First-principles data

With r²SCAN, we obtain for Ti₅C₂S (space group C2/m, #12) a calculated density of 4.71 g/cm^3, a decomposition energy (negative if stable) of 13 meV per atom, an E_coh per atom of 6.21 eV/atom and a DOS(E_F) of 0.53 per eV per atom.

Calculations on the (10-10) surface of Li3WO4(OH) (space group P63mc) with r²SCAN yield a valence band maximum below the vacuum level of 7.51 eV.

With r²SCAN+U, we obtain for TiSnF6 (space group R-3) a total magnetic moment per atom of 0.00 μB/atom.

Calculations on Cu₃Mg₂AlO₈ (space group P4₃32, #212) with r²SCAN+U yield a bulk modulus K of 178 GPa.

Calculations on wurtzite magnesia with r²SCAN+rVV10 yield a formation enthalpy of -2.89 eV/atom. Experiment gives MgO (phase not stated) a formation enthalpy of -601.7 kJ/mol (298 K, macrocrystalline).

With r²SCAN, we obtain for the (131) surface of Mg2NbN3 (space group Cc) a surface energy per unit area of 1.27 J/m².

With the RPA on the bulk modulus (on r²SCAN's orbitals), we obtain for ceria (cerium(IV) oxide) (space group Fm3̄m, #225) a bulk modulus K calculated within the RPA of 199 GPa. In experiments on CeO2 (Fm-3m), the bulk modulus is 230 GPa (fluorite, pressure derivative 4, diamond anvil cell compression).

Calculations on Mo9Si (space group P2/m) with r²SCAN yield a formation enthalpy of -0.01 eV/atom.

With G0W0 from r²SCAN (with r²SCAN's spin-orbit coupling added), we obtain for Ga2TeSe2 (space group Cc) a smallest direct bandgap in single-shot GW (G₀W₀) with spin–orbit effects of 1.53 eV and a calculated G0W0+SOC direct–fundamental gap difference of 0.00 eV.

Calculations on Cr8B (space group Pmmn) with r²SCAN yield a total magnetic moment per atom of 0.00 μB/atom.

With r²SCAN, we obtain for TaW₂N₅ (space group I4mm, #107) a calculated density of 11.24 g/cm^3, a decomposition energy (negative if stable) of 237 meV per atom, an E_coh per atom of 6.52 eV/atom and a DOS(E_F) of 0.23 per eV per atom.

Calculations on Zn₃MoO₆ (space group R3, #146) with r²SCAN yield a volume per atom of 12.9 Å³/atom.

With r²SCAN+U, we obtain for ZrV₂O₅ (space group Pnma, #62) a formation enthalpy of -2.99 eV/atom.

With r²SCAN, we obtain for TiRu₃B₂ (space group Pmc2₁, #26) a volume per atom of 11.2 Å³/atom.

Calculations on the (0001) surface of Y6ZrO12 (space group R-3) with r²SCAN yield a surface energy per unit area of 0.90 J/m².

With r²SCAN+rVV10, we obtain for La₃BiS₃ (space group R3c, #161) a total magnetic moment per atom of 0.00 μB/atom.